Calculated properties

With r2SCAN with a full core hole, we obtain for an O atom (neighbours Ga at 1.81 Å (which has 4 O), Ga at 1.82 Å (4 O)) in amorphous In-Ga oxide (In:Ga = 1:5) (defect-free, quenched sample 8, 1 eV broadening, energy scale calibrated to ZnO's measured peak) (remark: such values missed their lab check; a learned potential made the glass) a X-ray absorption onset E_onset at the O K edge (0.25 Mb criterion) of 531.84 eV, a center of gravity of the O K-edge absorption from 528 to 548 eV of 538.93 eV, an O K-edge XAS peak position (1st of 4 peaks) of 534.1 eV, an O K-edge XAS peak position (peak 2 of 4) of 536.5 eV, an O K-edge absorption peak energy (3rd of 4 peaks) of 541.3 eV and an energy position of peak 4 of 4 in the O K-edge X-ray absorption near-edge structure of 544.6 eV. Calculations on an O atom (neighbours Ga at 1.94 Å (which has 4 O), Zn at 2.05 Å (4 O), Zn at 2.09 Å (5 O), Zn at 2.10 Å (5 O)) in amorphous GaZnO_x (Ga/Zn = 1/1) (defect-free, quenched sample 1, 1 eV broadening, energy scale calibrated to ZnO's measured peak) with r2SCAN with half a core hole (remark: such values missed their lab check; a learned potential made the glass) yield a X-ray absorption onset E_onset at the O K edge (0.25 Mb criterion) of 531.73 eV, a center of gravity of the O K-edge absorption from 528 to 548 eV of 538.66 eV, an O K-edge XAS peak position (1st of 4 peaks) of 533.1 eV, an O K-edge XAS peak position (peak 2 of 4) of 536.9 eV, an O K-edge absorption peak energy (3rd of 4 peaks) of 540.0 eV and an energy position of peak 4 of 4 in the O K-edge X-ray absorption near-edge structure of 542.6 eV.